rev-vdW-DF2 gives CH2CH2CO on Ir(100) a Bader charge on the adsorbate (net) of -0.31 e, a work function change upon adsorption at one adsorbate per 1.19 nm² of -0.50 eV and a wavenumber of the stiffest harmonic adsorbate mode of 3020 cm-1. ωB97M-V//r2SCAN+rVV10 gives N2 on GaN(0001) where each top Ga atom carries either OH (three in four) or H2O (one in four) (adsorbed as the whole molecule, 0.95 per square nanometre) (remark: not checked against measurements; the slab has an unscreened polarization field; the surface is metastable, as it has a lower form) an E_ads (negative for stable adsorption) of -0.12 eV.